Computed values

## HfNbCN in P-6m2, hexagonal
GGA-PBEsol results
DOS within ~0.2 eV of EF: 0.392 states/eV per atom
⟨vF⟩: 5.992 10⁵ m/s